Calculated properties

When SrZn(AsO4)(OH) (P2_12_12_1) is calculated with DFT-r2SCAN, the electron effective mass is 0.41 m_0.

We ran DFT-r2SCAN on Ca2BiAlO6 (P2_1/c) and found that its hydrostatic pressure coefficient of the energy gap is 47.3 meV/GPa, its calculated change in band gap per unit volumetric strain is -7.59 eV, its calculated dE_g^dir/d ln V is -8.21 eV and its bulk modulus (K) is 160 GPa.